r2SCAN+rVV10 predicts that FrYbCoSe3 in Cmcm has a magnetic moment of 0.1 μB per atom.

r²SCAN gives Al₃Pt₂Y₂ in C2/m, No. 12 a magnetic moment of 0.1 μB per atom.

r2SCAN+U predicts that MoMnBaO₆ in P312, No. 149 has a magnetic moment of 0.3 μB per atom.

r2SCAN+U gives WPaFe₂O₈ in I4̄m2, No. 119 a magnetic moment of 0.0 μB per atom.

r²SCAN gives GaRuCrHf in F4̄3m, No. 216 a magnetic moment of 0.8 μB per atom.

r²SCAN predicts that In₂IrY₆ in Amm2, No. 38 has a magnetic moment of 0.2 μB per atom.

r²SCAN predicts that ReCa₂Na₃O₆ in C2/m, No. 12 has a magnetic moment of 0.0 μB per atom.

r2SCAN+rVV10 predicts that ScY₂Te₂ in P4/mbm, No. 127 has a magnetic moment of 0.0 μB per atom.

r²SCAN gives Ru₅MnZr₂Si₂ in P4/mbm, No. 127 a magnetic moment of 0.0 μB per atom.

r²SCAN gives Rh₃MnV₂ in Cmmm, No. 65 a magnetic moment of 0.2 μB per atom.

r2SCAN+rVV10 predicts that C₇H₁₁MnN₂O₄P in P2₁, No. 4 has a magnetic moment of 0.0 μB per atom.

r²SCAN predicts that Fe2CoAl in Pmmm has a magnetic moment of 1.6 μB per atom.